Measurements on S2Sn (P-3m1) find an electron affinity of 4.2 eV.
Task: estimate the PBEsol+D3(BJ) result for an atomically thin sheet of 4H-S2Sn (1 layer).
Answer: electron affinity χ 5.20 eV

Q: What does r2SCAN give for a sheet of Ga4Te2SeS (Pm) (1 layer)?
A: The electron affinity χ is 3.99 eV.

When O5Ta2 (phase not stated) is measured, the electron affinity is 3.3 eV.
Q: What does PBEsol give for O5Ta2(0 1 0) surface (Cmmm) (19.5 Å film)?
A: The electron affinity χ is 4.71 eV.

In experiments on SZn (zincblende, F-43m), the electron affinity is 3.9 eV.
Task: estimate the HSE06@PBE result for 6H-SZn(10-10) surface (P63mc) (7.8 Å film).
Answer: electron affinity χ 3.88 eV

Task: estimate the PBE result for pyrite-type As2Pd(0 0 1) surface (6.0 Å film).
Answer: electron affinity χ 4.52 eV

Q: What does PBE give for the (11-20) surface of PbCdSSe (R3m) (4.1 Å film)?
A: The electron affinity χ is 3.22 eV.

Q: What does PBEsol give for the (11-20) surface of ScGaN2 (P3m1) (5.0 Å film)?
A: The electron affinity χ is 2.90 eV.

Q: What does PBEsol give for chalcopyrite CuInTe2(1 1 0) surface (4.4 Å film)?
A: The electron affinity χ is 3.92 eV.

Task: estimate the PBEsol result for the (010) surface of AlTaO4 (C2/c) (5.0 Å film).
Answer: electron affinity χ 3.68 eV

Task: estimate the LDA result for CdF4Sr(11-20) surface (R-3m) (5.9 Å film).
Answer: electron affinity χ 3.05 eV

Measurements on MgO (Fm-3m) find an electron affinity of 0.85 eV.
Q: What does r2SCAN+D4 give for B3 MgO(1 1 0) surface (9.8 Å film)?
A: The electron affinity χ is 2.37 eV.

Q: What does HSE06@PBE give for a sheet of PtS2?
A: The electron affinity χ is 4.37 eV.